First-principles data

stepped Ru(101̄5) with one Ru atom at a depth of 0.8 Å replaced by B
functional: rev-vdW-DF2
remark: this method missed its lab check on pure metals
substitutional incorporation energy (B source: gaseous BH₃ minus 3/2 H₂, Ru sink: crystalline Ru): -0.45 eV
segregation energy relative to the equivalent site 3.9 Å below the surface (negative if this site is favored): -1.33 eV

TiI₄* → TiI₃* + I* on Si-terminated TiSi(210) (b < c < a)
functional: rev-vdW-DF2
remark: this method puts whole depositions too far uphill
surface reaction energy ΔE, each adsorbate in its own cell: -0.17 eV

reaction Mo((CH3)3CN)2(CH3NCH2)(N(CH3)2)* → Mo((CH3)3CN)2(N(CH3)2)* + CH3NCH2* on Mo(321)
functional: r²SCAN+rVV10//rev-vdW-DF2
remark: the same calculation in rev-vdW-DF2 missed its lab check
barrier height from the adsorbed reactant to the transition state: 0.54 eV

hafnium(IV) oxide [Pca2₁], Fe diffusing interstitially, path: the lowest for long-range travel along one line, charge 0
functional: DFT-PBEsol
remark: not checked against measurements
migration energy: 1.56 eV
migration volume ΔVm = ∂Em/∂P: 2.3 Å3